According to DFT (PBEsol), a single W adatom on Rh(111) with a quarter monolayer of O (remark: a lower site may have been missed; the adatom is metastable, as it's lower once it enters or rearranges the surface; the added element's arrangement is assumed) has a nearest-neighbor Rh distance at the lowest-energy site of 2.27 Å, a Δz from the clean surface's topmost atom, at the most stable binding site of 0.42 Å, a Bader charge in the ground-state adsorption site of 0.84 e and a magnitude of the Hirshfeld atomic spin population N↑ − N↓ of the adatom at the minimum-energy site of 0.00 Bohr magnetons.